Formula, Space group, System, Theory, Remark, Result
otherwise H-covered Si(001)-2×1, -, "reaction GeH2* → Ge* + H2(g) (elimination from an adsorbed fragment; the group's H leaves with one of its own H atoms) bridging neighbouring atoms of two dimers in one row (Si and Si), 2.36 nm² cell", r2SCAN+rVV10, -, ZPE contribution to the activation energy -0.12 eV; change in zero-point energy on reaction to the separated products -0.13 eV
otherwise hydrogen-covered 4H-SiC(000-1), -, "reaction H(g) + Cl* → HCl(g) (abstraction by a radical) at a surface C atom, H bonded to a neighbouring C, A = 0.98 nm² per cell", r2SCAN+rVV10, -, "zero-point vibrational energy (ZPVE) correction to the barrier height, measured from the adsorbed state -0.01 eV; difference in zero-point energy between the transition state and the separated reactants 0.00 eV; ΔZPE_ads before reaction 0.01 eV; zero-point energy correction to the reaction energy from the separated reactants to the separated products 0.14 eV"
rhodium aluminide (RhAl), Pm-3m, "unsupported (110) film with a thickness of 1.89 nm, made, 9-atomic-layer-thick film", PBEsol on rescaled r2SCAN geometries, this method missed its lab check on elements' work functions, work function 4.98 eV
isolated system of one neutral yttrium atom and one neutral rhenium atom, -, "lowest-energy electronic solution found, head-on encounter, energy as E_CM", scalar-relativistic PBE0, not checked against measurements, closest-approach distance at 300 eV 0.939 angstrom; closest-approach distance at 1000 eV 0.702 angstrom; closest-approach distance at 3000 eV 0.517 angstrom